Relaxed structures from a DFT study of gaseous Pt(CO)2(NMe3); name: dicarbonyl(trimethylamine)platinum

They can include metastable forms and fragments. An ion may have rearranged or come apart. Learned potentials proposed many of the starting structures.

The neutral form of Pt(CO)2(NMe3) (5 C, 9 H, 1 N, 2 O and 1 Pt atoms, singlet), relaxed in ωB97X-D3(BJ):
18
pbc="F F F"
Pt 1.738 0.096 0.463
C 2.171 1.441 1.719
O 2.574 2.206 2.474
C 2.884 -1.168 -0.35
O 3.686 -1.877 -0.763
C -0.628 -0.629 -1.479
N -0.498 -0.021 -0.147
C -1.176 -0.853 0.855
C -1.08 1.329 -0.162
H -0.075 -0.027 -2.213
H -1.691 -0.687 -1.787
H -0.2 -1.64 -1.465
H -1.062 -0.397 1.848
H -2.255 -0.955 0.626
H -0.718 -1.851 0.874
H -0.529 1.958 -0.873
H -2.147 1.299 -0.458
H -0.995 1.776 0.837

The cation of Pt(CO)2(NMe3) (5 C, 9 H, 1 N, 2 O and 1 Pt atoms, charge +1, doublet), relaxed in ωB97X-D3(BJ):
18
pbc="F F F"
Pt -0.026 1.433 0.76
C 0.08 3.267 1.361
O 0.127 4.325 1.746
C -0.791 0.623 2.407
O -1.219 0.277 3.39
C 0.967 -1.347 0.228
N 0.097 -0.33 -0.416
C -1.252 -0.904 -0.656
C 0.696 0.078 -1.716
H 1.075 -2.221 -0.434
H 0.517 -1.67 1.176
H 1.957 -0.915 0.424
H -1.692 -1.225 0.298
H -1.174 -1.776 -1.326
H -1.899 -0.148 -1.119
H 0.055 0.828 -2.199
H 0.787 -0.798 -2.38
H 1.696 0.501 -1.545

The anion of Pt(CO)2(NMe3) (5 C, 9 H, 1 N, 2 O and 1 Pt atoms, charge -1, doublet), relaxed in ωB97X-D3(BJ):
18
pbc="F F F"
Pt 3.096 -0.51 0.078
C 3.729 0.973 1.062
O 4.122 1.889 1.675
C 2.468 -1.996 -0.908
O 2.07 -2.911 -1.52
C -0.393 0.607 -1.086
N -1.107 0.624 0.183
C -0.617 -0.42 1.071
C -2.537 0.523 -0.014
H -0.711 1.462 -1.705
H -0.575 -0.329 -1.661
H 0.692 0.679 -0.909
H -1.094 -0.322 2.061
H -0.828 -1.441 0.679
H 0.474 -0.334 1.189
H -2.892 1.352 -0.649
H -2.839 -0.434 -0.501
H -3.059 0.587 0.956

The neutral form of Pt(CO)(NMe3) (4 C, 9 H, 1 N, 1 O and 1 Pt atoms, singlet), relaxed in ωB97X-D3(BJ):
16
pbc="F F F"
Pt -1.061 -0.556 1.443
C -2.084 -1.09 2.838
O -2.733 -1.428 3.724
C -0.686 0.819 -1.171
N 0.151 0.078 -0.206
C 0.738 -1.105 -0.865
C 1.229 0.956 0.291
H -0.076 1.156 -2.03
H -1.132 1.69 -0.674
H -1.494 0.168 -1.529
H -0.066 -1.761 -1.222
H 1.349 -1.66 -0.142
H 1.369 -0.796 -1.72
H 1.866 1.295 -0.547
H 0.789 1.828 0.792
H 1.842 0.406 1.018

The cation of Pt(CO)(NMe3) (4 C, 9 H, 1 N, 1 O and 1 Pt atoms, charge +1, doublet), relaxed in ωB97X-D3(BJ):
16
pbc="F F F"
Pt -1.005 -0.546 1.393
C -2.073 -1.124 2.879
O -2.7 -1.464 3.752
C -0.715 0.822 -1.163
N 0.15 0.08 -0.209
C 0.74 -1.11 -0.875
C 1.23 0.969 0.296
H -0.119 1.167 -2.023
H -1.155 1.694 -0.659
H -1.516 0.161 -1.523
H -0.065 -1.766 -1.236
H 1.37 -1.658 -0.161
H 1.358 -0.795 -1.731
H 1.855 1.316 -0.542
H 0.785 1.84 0.796
H 1.859 0.415 1.007
